Computed values

Ca<sub>2</sub>PtPd<sub>3</sub>Ga<sub>4</sub> (C222), cadmium substitutional on gallium (Cd<sub>Ga</sub>) (site 2 of 3), site fraction 1/12 by DFT (PBEsol) → lattice parameter a 5.768 Å, b-axis lattice constant 5.773 Å, c-axis length 11.07 Å, average distance from the dopant site to its 4 nearest neighbors 2.700 Å, atomic volume change ΔΩ/Ω<sub>0</sub> 1.069 %
Sr<sub>2</sub>LaFe<sub>3</sub>O<sub>9</sub> (P-3m1), manganese substitutional on iron (Mn<sub>Fe</sub>) (site 1 of 2), site fraction 1/9 by r2SCAN meta-GGA → lattice parameter a 5.445 Å, c-axis length 6.662 Å, average distance from the dopant site to its 6 nearest neighbors 1.907 Å, atomic volume change ΔΩ/Ω<sub>0</sub> 0.043 %
HfTa<sub>2</sub>Pt<sub>2</sub>S<sub>10</sub> (P-1) by r2SCAN+D3(BJ) → lattice parameter a 3.479 Å, b-axis lattice constant 6.761 Å, c-axis length 13.27 Å
ScGeBiTe4, Cl substituting for Te (next to 3 Bi) in a sheet, 1 in 16 by r2SCAN meta-GGA → lattice parameter a 4.252 Å, thickness between the outermost atoms 10.78 Å, average distance from the dopant site to its 3 nearest neighbors 3.027 Å, relative variation of the area per atom -0.781 %